First-principles data

1. Ag$_3$KS$_2$ in Fd$\bar{3}$m, #227: r2SCAN with independent particles and HSE06's gap, where absorption reaches 1 per μm (remark: 0.44 eV above the gap) absorption onset (α = 1 μm⁻¹) 2.77 eV
2. AuMn$_2$NaP$_2$ in I4mm, #107: HSE site magnetic moment (max.) 4.10 Bohr magnetons, volume magnetization μ$_{0M}$ 0.00 T
3. HfCs$_4$SiP$_4$ in C2, #5: r2SCAN+rVV10 formation energy from the elements -0.74 eV atom⁻¹
4. LBO (LiB3O5) in Pna21: r²SCAN ion-clamped dielectric constant (r²SCAN) 2.56
5. TbAgTe2 in P212121, temperature: 300, mass of: Te, mass: 79.0: Boltzmann equation in r2SCAN, with Te's mass set to 79 wave-like tunneling fraction of the lattice thermal conductivity at 300 K from the Boltzmann transport equation in r2SCAN with the mass of one element altered 23 %, Γ$_{4ph}$/Γ$_{total}$ of heat-carrying phonons at 300 K (r2SCAN, BTE, mass of one element changed) 14 %, phonon MFP at 50% κ$_L$ accumulation at 300 K from the r2SCAN BTE with the atomic mass of one element modified 35.7 nm
6. BeCu$_2$SiS$_4$ in I$\bar{4}$2m, #121: r²SCAN volume 16.6 Å3/atom
7. Sn$_2$SI$_2$ in R$\bar{3}$m, #166: HSE theoretical band gap 1.19 eV
8. Bi$_2$Na$_4$Te in I4/mmm, #139: optB86b-vdW volume 29.8 Å3/atom
9. Pt$_3$ThB in P4mm, #99: r²SCAN formation energy from the elements -1.00 eV atom⁻¹
10. Co$_2$P in Fm$\bar{3}$m, #225: r²SCAN signed distance to the hull of all other phases (positive above) -96 meV/atom, density of states at the Fermi level 0.44 per eV per atom
11. CaPd2Ge2 in I4/mmm, wavelength: 633, thickness: 10: GGA-PBEsol ⟨σ$_{abs}$⟩/V over the 400–700 nm band for a small sphere in H₂O 27.3 μm² per μm³, ⟨σ$_{abs}$⟩/V over the 700–1350 nm band for a small sphere in H₂O 6.8 μm² per μm³, mean imaginary relative permittivity ε″ due to interband transitions in the 800–2500 nm range 25.3
12. Cd$_7$Se$_6$Br$_2$ in P$\bar{4}$m2, #115: HSE theoretical band gap 1.79 eV